Calculated properties

1. MeCpPtMe3/Pd(111), bare surface, adsorbed as the whole molecule, 0.95 per square nanometre: r²SCAN+rVV10 slab deformation energy 0.06 eV, deformation energy of the adsorbate 0.45 eV, interaction energy between the deformed adsorbate and the deformed surface -2.10 eV, nonlocal correlation contribution to the adsorption energy (dispersion) -0.78 eV
2. protonolysis channel of the gas-phase HfF4 + CH3C(O)OH reaction leading to Hf(CH3C(O)O)F3 + HF: ωB97M-V//ωB97X-D3(BJ) (remark: this method missed its lab check on activation energies; the saddle lies below the separated products) enthalpy barrier at 298 K with respect to the free reactants on the singlet potential energy surface -30.5 kJ mol⁻¹
3. fluorinated C-type (bixbyite) In2O3(111) with 3.4 μ-F per nm², etch step *InF + *O + HF(g) + HF(g) → *InF-F + *O-H + HF(g) (HF splitting its H-F bond over InF and O, with a second HF as the proton's relay), at a site with one In that starts bonded to O at 2.15, O at 2.16, O at 2.20, O at 2.25, O at 2.27 and F at 2.28 Å, 1.78 nm² cell: r²SCAN+rVV10 (remark: not checked against measurements; a barrierless path may exist; a higher saddle may lie on the way; a lower path may exist; no saddle was found) E_act (measured from the beginning of the reaction pathway) 0.98 eV
4. gas-phase formation of Nb(CH3O)(CH3)3Cl and HCl from Nb(CH3)3Cl2 and CH3OH by protonolysis: ωB97X-D3(BJ) length of the first reactant's niobium–chlorine bond undergoing reaction 2.32 angstrom, Mayer bond order of the reacting Nb-Cl bond in the first reactant 1.15, Hirshfeld charge of Nb in the first reactant 0.79 e, R_H–O (reacting bond in reactant 2) 0.96 angstrom, MBO of the reacting H–O bond in reactant 2 0.98
5. a single Mo adatom on Cu(111) with Mn in a quarter of its top layer: GGA-PBEsol (remark: functionals disagree on its spin; the added element's arrangement is assumed) energy change upon incorporation by exchange with a surface atom -0.608 eV
6. bare CoSi2(111), ending in a Si-Co-Si trilayer, O atom (in C4CoO4; bonded to C; O-C 1.15 Å; one of 6 alike) of reacted Co2(CO)8 (split into 2 × C4CoO4 (on Co and Si)), coverage 0.91 per nm²: RPBE ΔSCF on r²SCAN+rVV10 geometries (remark: not checked against measurements; other products may be lower) ΔEB(O 1s) + Φ(adsorbate-free surface), relative to the average over 6 O bonded to C in gaseous Co2(CO)8 -2.24 eV
7. 3C-SiC, defect pair of a substitutional Al impurity at the Si site and a C-on-Si antisite, 3C polytype, charge 0, spin 1/2, about Cs symmetry, nucleus: C with 4 C at 1.59 to 1.69 Å, part of the defect, 1.59 Å from the atom with the most spin: r²SCAN on HSE06 geometries (remark: in a test radical the isotropic part was over 25% off the all-electron value) A_iso(¹³C) -14.8 MHz, anisotropic ¹³C HFC A_aniso (A∥ = A_iso + 2A_aniso) 1.22 MHz
8. perovskite cell of 8 CaTiO3 units with co-substitution of 3 Ca by Nd and 3 Ti by Al, single SQS, zero stress, space group P1: r²SCAN+rVV10 (remark: not checked against measurements) average length of the bonds to aluminum 1.908 angstrom, minimum bond length around Al 1.882 angstrom, effective coordination number of Al 6, Δr_max(Al) from the ideal site 0.04 angstrom, Δr_max(O) from the ideal site 0.52 angstrom
9. gaseous GeMe2Br, name: bromodimethylgermanium: binary-encounter-Bethe (BEB) theory on G0W0 levels//ωB97X-D3(BJ) (remark: not checked against measurements) ⟨σ_ion v⟩ for Maxwellian electrons at kT_e = 2 eV 6.2e-16 m³/s, ⟨σ_ion v⟩ for Maxwellian electrons at kT_e = 3 eV 4.4e-15 m³/s, ⟨σ_ion v⟩ for Maxwellian electrons at kT_e = 5 eV 2.5e-14 m³/s, ⟨σ_ion v⟩ for Maxwellian electrons at kT_e = 10 eV 1.2e-13 m³/s
10. amorphous GaF3 (a-GaF3), top Ga atom (originally bonded to 5 F) carrying 3 C2H5 (the surface has 3 F fewer), simulation cell with a 1.39 nm² cross-section parallel to the surface: r²SCAN+rVV10 (remark: a state may be metastable; one site of one small amorphous model) net Bader charge on the Ga atom 1.38 e, total Bader charge on the ligands -0.84 e, outward relaxation of the Ga atom 1.77 angstrom, shortest surface bond of the Ga atom 1.98 angstrom, remaining back-bond count of the Ga atom to the surface 1
11. As substituting for Si at the coincidence interface of Si-terminated CoSi2(111) with bcc Ta(110), one solute atom per 1.22 nm², matched at 5:8 surface cells, rotated by 24.7°, Ta strained by 0.5% and -1.5%: r²SCAN (remark: not checked against measurements; an idealized interface, with no sites tried inside the Ta; the conductor would break within itself first) free surface segregation energy, substitutional bulk CoSi2 reference, solute at the Ta fracture surface, negative for binding -1.62 eV
12. wurtzite AlN (P6_3mc, No. 186), defect pair of a substitutional Be impurity at the Al site and a substitutional Sc impurity at the Al site, charge -1, atom: Be with 4 N at 1.78 to 1.92 Å, part of the defect: r²SCAN ΔSCF (remark: such values missed their lab check, which had only other elements) Be 1s core-level binding energy shift relative to substitutional Be on the Al site in charge state -1 0.00 eV
13. gaseous Sn(Me-amd)2, name: bis(N,N'-dimethylacetamidinato)tin: B2GP-PLYP-D3(BJ)//ωB97X-D3(BJ) (remark: not checked against measurements) vertical IP 7.29 eV, adiabatic ionization energy 6.63 eV
14. adsorbate-free W(110), C atom (bonded to 2 H and C, and to 3 W of the surface) of intact adsorbed C2H4, 0.88 nm⁻² coverage: r²SCAN ΔSCF on r²SCAN+rVV10 geometries (remark: not checked against measurements) C 1s CLS (reference: C bonded to 2 H and C in C2H4 gas, adsorbate-free surface WF added) -1.37 eV, initial-state contribution to the C 1s core-level shift relative to C bonded to 2 H and C in gas-phase C2H4 (work function of the adsorbate-free surface added) 2.27 eV, final-state part of ΔBE(C 1s) vs. C bonded to 2 H and C in C2H4(g) (work function Φ of the adsorbate-free surface added) -3.64 eV
15. sapphire (Al2O3), substitutional Co impurity at the Al site, total magnetic moment 2 μB for q = 0 and 3 μB for q = -1, metastable configuration at q = 0: HISS + one-dimensional multiphonon theory with HSE06 coupling (remark: a lower electronic state was found; from an extrapolated curve; other routes probably dominate; such values missed their lab check badly, and real capture can be far faster) hole capture cross section by direct multiphonon emission at 300 K for the defect in charge state -1 1.1e-19 cm²
16. the reaction SiH3SiH2* → SiH3* + SiH2* on Ni-terminated δ-Ni2Si(100) (axes b < a < c) precovered with 13.4 Si per nm², 1.05 nm² cell: optB88-vdW//rev-vdW-DF2 (remark: not checked against measurements; the surface itself rearranges) energy change of the surface reaction, each species adsorbed on its own -0.31 eV
17. HCl attack on an AlCl2(H2O)-NH2 cluster representing AlN with Al–N bond rupture in aqueous medium, route starting with metal binding of the new group, in 1 M pre-associated etchant with 3 extra explicit solvent waters: ωB97M-V/C-PCM//B3LYP-D4 (remark: this method missed its lab check; the metal has fewer neighbors than in many solids, so may react far more easily than its film; the metal may hold too few waters; ωB97M-V's barriers on metals are below measured ones) free energy of activation ΔG_act (25 °C, max. rise from reactants or any prior minimum) 83.9 kJ mol⁻¹, log₁₀(k_TST/s⁻¹) per bond (25 °C, [preassociated etchant] = 1 M) -1.9
18. zinc-blende InP, defect pair of a substitutional S impurity at the P site and a vacant P site, charge +1, spin 1/2, about C1 symmetry, nucleus: P with 4 In at 2.54 to 2.58 Å, 6.43 Å from the atom with the most spin: HSE06 (remark: this charge is never the stable one) integrated spin magnetization in the atom's Voronoi volume 0.053 electrons, local s-channel spin population (PAW-sphere projection) 0.006 electrons, p-projected spin magnetization within the atom's PAW sphere 0.025 electrons, d contribution to the site's PAW-sphere spin magnetisation 0.001 electrons
19. hexagonal La2O3 (P-3m1), F on O's site next to a vacancy of O, charge -3, spin 1, on the O site with 6 La at a mean 2.73 Å and the O site with 4 La at a mean 2.39 Å, about C1 symmetry: HSE06 (remark: the ground state is unsure) total fluorine spin population 0.07 electrons, total lanthanum spin population 1.30 electrons, total oxygen spin population 0.63 electrons
20. gaseous ZnMe(OEt), name: ethoxo(methyl)zinc: G0W0@ωB97X-D3(BJ)//ωB97X-D3(BJ) (remark: not checked against measurements) binding energy of occupied level 14 counted down from the HOMO, degenerate levels counted once 20.1 eV, binding energy of occupied level 15 counted down from the HOMO, degenerate levels counted once 22.1 eV, binding energy of occupied level 16 counted down from the HOMO, degenerate levels counted once 23.8 eV, binding energy of occupied level 17 counted down from the HOMO, degenerate levels counted once 29.6 eV
21. N2H4 adsorbed on Mo(110) precovered with 2.3 acac per nm², 1.75 nm² cell, acac: acetylacetonate: RPBE//rev-vdW-DF2 (remark: the same calculation in rev-vdW-DF2 missed its lab check on clean surfaces; the layer has a lower arrangement that the search missed) E_ads (negative if bound) -0.59 eV
22. ZrSiO4 (I41/amd), vacancy of O next to interstitial H, charge -2, C1 symmetry, local vibrational mode: the only one, mainly a stretch of Zr-H: r²SCAN change in harmonic wavenumber upon deuteration at the defect's H site -476.2 cm^-1, ratio of harmonic wavenumbers before and after replacing the H atom in the defect with deuterium 1.402
23. hydroxylated (-111) facet of m-HfO2 bearing 2.3 terminal and 2.3 bridging OH groups plus 2.3 adsorbed H2O per nm², S atom (bonded to H and C, and to Hf of the surface) of intact adsorbed EtSH, 0.76 nm⁻² coverage: r²SCAN+rVV10 internuclear distance of the sulfur-hydrogen bond 1.35 angstrom, internuclear distance of the sulfur-carbon bond 1.83 angstrom, interatomic distance of the S-Hf bond (adsorbate to substrate) 2.87 angstrom, height z (z = 0 at the top heavy atom of the adsorbate-free surface) 0.9 angstrom
24. Si(NH2)2(OH)-NHSiH3 + H2O reaction in aqueous solution (Si–N cleavage, silicon nitride cluster model), no extra explicit H2O, [etchant] = 1 M, associative mechanism: ωB97M-V/C-PCM//B3LYP-D4 (remark: this method missed its lab check; probably overstates the barrier, as another protonated group would leave first; ωB97M-V's Si-N barriers are far below those from measured etch rates) free energy of activation ΔG_act (25 °C, max. rise from reactants or any prior minimum) 107.3 kJ mol⁻¹, log10 of the Eyring rate constant per bond (s⁻¹) in pure water at 25 °C -6.0